First-principles data

bare Ge(100) in the p(2×2) buckled-dimer reconstruction, C atom (bonded to 3 H and Al; one of 2 alike) of intact adsorbed AlMe3, coverage 0.78 per nm²
functional: r²SCAN+rVV10
remark: at best metastable, as a reacted form is lower
minimum C–H bond length: 1.09 Å
distance from C to its farthest bonded H neighbor: 1.10 Å
interatomic distance between bonded C and Al atoms: 1.95 Å
height relative to the topmost heavy atom of the surface before adsorption: 1.3 Å

bare W(110), C atom (in CH3; bonded to 3 H, and to 3 W of the surface) of the adsorbed product of the step InMe3 → InMe2* + Me*, coverage 0.88 per nm²
functional: r²SCAN+rVV10
remark: the product may have lower forms
minimum C–H bond length: 1.11 Å
distance from C to its farthest bonded H neighbor: 1.12 Å
shortest adsorbate–surface C–W distance: 2.30 Å
max. C-W bond length (adsorbate-substrate): 2.40 Å
height relative to the topmost heavy atom of the surface before adsorption: 1.7 Å

bare Cu(110), C atom (in C2H5Zn; bonded to 3 H and C) of the adsorbed product of the step ZnEt2 → ZnEt* + Et*, coverage 0.93 per nm²
functional: r²SCAN+rVV10
remark: the product may have lower forms
minimum C–H bond length: 1.09 Å
distance from C to its farthest bonded H neighbor: 1.10 Å
d(C–C): 1.53 Å
height relative to the topmost heavy atom of the surface before adsorption: 3.6 Å

H-covered Ru(0001) (θ = 1 ML, fcc sites), C atom (in C12H33HfN4, which has no bond to the surface; bonded to 2 H, N and C; C-N 1.50 Å, C-C 1.51 Å; one of 3 alike) of reacted Hf(NEtMe)4 (turned into C12H33HfN4 (with H from the slab, with no bond to the surface)), coverage 0.63 per nm²
functional: r²SCAN+rVV10
remark: other products may be lower
minimum C–H bond length: 1.09 Å
distance from C to its farthest bonded H neighbor: 1.10 Å
height relative to the topmost heavy atom of the surface before adsorption: 3.8 Å

clean C54-TiSi<sub>2</sub>(001), C atom (in C3H9Si; bonded to 3 H and Si; one of 2 alike) of reacted SiMe3(OMe) (split into C3H9Si (on Si and Ti) and CH3O (on Ti)), coverage 0.64 per nm²
functional: r²SCAN+rVV10
remark: the thin slab distorts; the surface is metastable, as it has a lower form; other products may be lower
minimum C–H bond length: 1.09 Å
distance from C to its farthest bonded H neighbor: 1.10 Å
interatomic distance between bonded C and Si atoms: 1.89 Å
height relative to the topmost heavy atom of the surface before adsorption: 3.2 Å

bare MgO (100) substrate, C atom (bonded to 3 H and Al; one of 2 alike) of intact adsorbed AlMe2(OiPr), coverage 0.71 per nm²
functional: r²SCAN+rVV10
minimum C–H bond length: 1.09 Å
distance from C to its farthest bonded H neighbor: 1.10 Å
interatomic distance between bonded C and Al atoms: 1.98 Å
height relative to the topmost heavy atom of the surface before adsorption: 2.9 Å

non-crystalline InGaZnO<sub>4</sub> carrying 6.9 OH per nm² of surface, C atom (bonded to 3 H and N; one of 6 alike) of intact adsorbed Ga(NMe2)3, coverage 0.86 per nm²
functional: r²SCAN+rVV10
remark: one small patch, and a learned potential made the glass; the surface is metastable, as it has a lower form; a bond of the surface opens
minimum C–H bond length: 1.09 Å
distance from C to its farthest bonded H neighbor: 1.10 Å
interatomic distance between bonded C and N atoms: 1.47 Å
height relative to the topmost heavy atom of the surface before adsorption: 2.4 Å

hydroxylated monoclinic ZrO2(-111), with 4.5 bridging OH per nm², C atom (in C6H16HfN2; bonded to 2 H, N and C; one of 2 alike) of the adsorbed product of the step O-H* + O-Hf(NEtMe)3* → (O)2Hf(NEtMe)2* + HNEtMe (earlier: Hf(NEtMe)4 binds at O-H and loses NEtMe as HNEtMe), coverage 0.75 per nm²
functional: r²SCAN+rVV10
remark: the product may have lower forms
minimum C–H bond length: 1.09 Å
distance from C to its farthest bonded H neighbor: 1.10 Å
interatomic distance between bonded C and N atoms: 1.46 Å
d(C–C): 1.52 Å
height relative to the topmost heavy atom of the surface before adsorption: 2.9 Å

(0001) face of beta-Si<sub>3</sub>N<sub>4</sub> bearing 6.0 OH and 6.0 NH species per square nanometre, C atom (bonded to 3 H and C; 1.8 Å above the adsorbate-free surface's top heavy atom; one of 2 alike) of intact adsorbed GaEt3, coverage 0.67 per nm²
functional: r²SCAN+rVV10
remark: the surface is metastable, as it has a lower form
minimum C–H bond length: 1.09 Å
distance from C to its farthest bonded H neighbor: 1.10 Å
d(C–C): 1.53 Å

pristine Co(0001), C atom (bonded to 2 H and C, and to 2 Co of the surface) of intact adsorbed AlEt3, coverage 1.19 per nm²
functional: r²SCAN+rVV10
remark: partly dissociated, with a bond stretched by over 18%; at best metastable, as a reacted form is lower
minimum C–H bond length: 1.11 Å
distance from C to its farthest bonded H neighbor: 1.14 Å
d(C–C): 1.53 Å
shortest adsorbate–surface C–Co distance: 2.12 Å
max. C-Co bond length (adsorbate-substrate): 2.36 Å
height relative to the topmost heavy atom of the surface before adsorption: 2.0 Å

bare Ir(111), C atom (bonded to 3 H and N; one of 4 alike) of intact adsorbed W(NtBu)2(NMe2)2, coverage 0.63 per nm²
functional: r²SCAN+rVV10
minimum C–H bond length: 1.08 Å
distance from C to its farthest bonded H neighbor: 1.10 Å
interatomic distance between bonded C and N atoms: 1.47 Å
height relative to the topmost heavy atom of the surface before adsorption: 3.0 Å

monoclinic HfO<sub>2</sub>(-111) hydroxylated to 2.3 bridged and 2.3 terminal OH groups/nm², C atom (in C12H30N4W; bonded to 3 H and N; C-N 1.48 Å) of reacted W(NtBu)2(NMe2)2 (turned into C12H31N4OW (with OH from the slab, on Hf and O)), coverage 0.57 per nm²
functional: r²SCAN+rVV10
remark: other products may be lower
minimum C–H bond length: 1.08 Å
distance from C to its farthest bonded H neighbor: 1.10 Å
height relative to the topmost heavy atom of the surface before adsorption: 1.1 Å

non-crystalline Al<sub>2</sub>O<sub>3</sub> carrying 7.2 OH per nm² of surface, C atom (bonded to 3 H and C; one of 2 alike) of intact adsorbed Hf(MeCp)2Me(OMe), coverage 0.45 per nm²
functional: r²SCAN+rVV10
remark: one small patch, and a learned potential made the glass; the surface is metastable, as it has a lower form; a bond of the surface opens
minimum C–H bond length: 1.09 Å
distance from C to its farthest bonded H neighbor: 1.10 Å
d(C–C): 1.49 Å
height relative to the topmost heavy atom of the surface before adsorption: 2.0 Å

bare Mo(110), C atom (bonded to 3 H and N; C-N 1.47 Å; one of 7 alike) of intact adsorbed Mo(NMe2)4, coverage 0.89 per nm²
functional: r²SCAN+rVV10
remark: partly dissociated, with a bond stretched by over 18%
minimum C–H bond length: 1.10 Å
distance from C to its farthest bonded H neighbor: 1.11 Å
height relative to the topmost heavy atom of the surface before adsorption: 2.7 Å

clean NiSi(010) (Pnma setting, b the shortest axis), C atom (in C2H6N; bonded to 3 H and N; one of 2 alike) of reacted Sn(NMe2)4 (split into C6H18N3Sn (on Ni and Si) and C2H6N (on Si)), coverage 0.44 per nm²
functional: r²SCAN+rVV10
remark: the thin slab distorts; the surface is metastable, as it has a lower form; other products may be lower
minimum C–H bond length: 1.09 Å
distance from C to its farthest bonded H neighbor: 1.10 Å
interatomic distance between bonded C and N atoms: 1.47 Å
height relative to the topmost heavy atom of the surface before adsorption: 2.8 Å

bare 4H-SiC(11-20), C atom (in CH3; bonded to 3 H, and to Si of the surface) of reacted SiMe3Cl (split into C2H6ClSi (on C and Si) and CH3 (on Si)), coverage 0.93 per nm²
functional: r²SCAN+rVV10
remark: other products may be lower
minimum C–H bond length: 1.09 Å
distance from C to its farthest bonded H neighbor: 1.10 Å
C(adsorbate)-Si(surface) bond distance: 1.88 Å
height relative to the topmost heavy atom of the surface before adsorption: 1.7 Å

bare AlN (10-10) substrate, C atom (bonded to 2 H and 2 C; one of 2 alike) of intact adsorbed Ru(EtCp)2, coverage 0.59 per nm²
functional: r²SCAN+rVV10
remark: partly dissociated, with a bond stretched by over 18%
minimum C–H bond length: 1.09 Å
distance from C to its farthest bonded H neighbor: 1.10 Å
shortest C–C bond length: 1.50 Å
longest C–C bond: 1.52 Å
height relative to the topmost heavy atom of the surface before adsorption: 4.9 Å

ZnO(0001) (wurtzite, hydroxylated, 5.6 bridging OH/nm²), C atom (in C4H10Al; bonded to 3 H and C; 1.5 Å above the adsorbate-free surface's top heavy atom) of reacted AlEt3 (split into C4H10Al (on O) and C2H5 (on Zn)), coverage 0.92 per nm²
functional: r²SCAN+rVV10
remark: the slab has an unscreened polarization field; other products may be lower
minimum C–H bond length: 1.09 Å
distance from C to its farthest bonded H neighbor: 1.10 Å
d(C–C): 1.54 Å

dried a-SiO<sub>2</sub> slab with a free OH coverage of 1.4 nm⁻² and strained Si exposed at the surface, C atom (in C2H8NSi; bonded to 3 H and N; one of 2 alike) of reacted SiH3(NMe2) (split into C2H8NSi (on O) and H (on Si)), coverage 0.69 per nm²
functional: r²SCAN+rVV10
remark: one small patch, and a learned potential made the glass; the surface is metastable, as it has a lower form; other products may be lower
minimum C–H bond length: 1.09 Å
distance from C to its farthest bonded H neighbor: 1.10 Å
interatomic distance between bonded C and N atoms: 1.45 Å
height relative to the topmost heavy atom of the surface before adsorption: 1.1 Å